Calculated properties

| formula | system | method | remark | initial-state ΔBE(O 1s) vs. the O mean in the defect-free film [eV] | defect-induced initial-state shift in the O 1s binding energy of the same atom [eV] |
|---|---|---|---|---|---|
| melt-quenched amorphous InGaZnO4 (quench rate 3 K/ps) | O atom (bonded to 1 In, 1 Ga and 1 Zn; 3.55 Å from the defect) at an O vacancy (charge +2; the missing O was bonded to 2 Ga and 1 Zn; nearest metals Ga at 1.9 Å, Zn at 1.9 Å, Ga at 2.0 Å, Zn at 3.2 Å and Zn at 3.3 Å) | r2SCAN meta-GGA | not checked against measurements; a learned potential made the glass; without the cell's charged background, about 0.2 eV higher per unit of positive charge; with the core hole its sign may differ | -0.47 | -0.02 |